compound & symmetry & system & theory & remark & result \\
\hline
titanite-type CaAlTaO$_5$ & - & Ta-site vacancy & r2SCAN with HSE06 band edges & - & number of unpaired spins in charge state +3 0.00; number of unpaired spins in charge state +1 0.00; number of unpaired spins in charge state 0 1; number of unpaired spins in charge state -1 0.00; number of unpaired spins in charge state -3 0.00; number of unpaired spins in charge state -4 1 \\
ordered RbSbSe$_{1.5}$S$_{0.5}$ & P1, no. 1 & Se-site vacancy, site 1a: 0.93 0.46 0.93 & r2SCAN+rVV10 with HSE06 band edges & further charges may be stable & number of unpaired spins in charge state +2 0.00; number of unpaired spins in charge state +1 1; number of unpaired spins in charge state 0 0.00 \\